Li2RuO3 (C2/m) / r2SCAN / intraband plasma frequency 0.29 eV / root-mean-square Fermi velocity 1.32 ×10⁵ m/s / resistivity–mean free path product (ρλ) 806 ×10⁻¹⁶ Ω m² / smallest intraband plasma frequency 0.03 eV / ωp,max 0.46 eV / ρλ product along the best axis 347 ×10⁻¹⁶ Ω m²
Hf2NiP2 (P63/mmc) / r2SCAN / reflectance trough wavelength 400 nm / minimum reflectance of the dip 41 %
InCrTi2 (P4/mmm, #123) / r2SCAN / density of states at the Fermi level 0.34 per eV per atom
Au2RhSc (P4/mmm, #123) / r2SCAN / bare conduction-electron plasma energy Ep 3.00 eV / lowest principal unscreened plasma frequency 2.63 eV / energy of the lowest-lying plasmon 10.25 eV / solar absorptance αs (opaque) 40 % / light transmittance τv of a 10 nm layer 12 % / spectral extent of optical hyperbolicity 0.00 eV
ordered Sr0.2Ca0.8S (C2/m, #12) / r2SCAN / sulfur 3p occupation number per atom 5.5 / barycentre of the filled part of the S 3p band referenced to the valence band edge Ev -1.34 eV
AlPtRuSc (F-43m, #216) / r2SCAN / CIE L* 72 / a* coordinate in CIELAB color space 8 / b* coordinate in CIELAB colour space 5 / C*ab 10
Ni9Ta2La (R-3m, #166) / r2SCAN / closest Ni–Ni contact distance 2.32 Å / nearest-neighbour Ta–Ni distance 2.74 Å / nearest-neighbour La–Ni distance 2.78 Å
In2Pt4Ba3 (C2/m, #12) / r2SCAN / density 9.82 g/cm^3
PtC10N2H8Cl4 (P-1) / r2SCAN+rVV10 / nitrogen 2p occupation number per atom 3.5 / barycentre of the filled part of the N 2p band referenced to the valence band edge Ev -6.10 eV / hydrogen 1s occupation number per atom 0.7 / barycentre of the filled part of the H 1s band referenced to the valence band edge Ev -6.58 eV / platinum 5d occupation number per atom 8.5 / barycentre of the filled part of the Pt 5d band referenced to the valence band edge Ev -1.68 eV
PtPd14Se (Amm2, #38) / r2SCAN / net magnetic moment μ 0.26 μ_B/atom
Al3Ni2Ce (P6/mmm, #191) / r2SCAN / d ln μ/d ln V of the magnetic moment μ 5.36 / bulk modulus under hydrostatic loading 104 GPa
BaZn3B2O6F2 (P-3, #147) / r2SCAN with spin–orbit coupling / valence-band spin-splitting energy 0.00 meV / VB spin-splitting coefficient α 0.00 eV Å / spin-orbit-induced spin splitting in the conduction band 0.00 meV / k-linear conduction-band spin-splitting coefficient 0.00 eV Å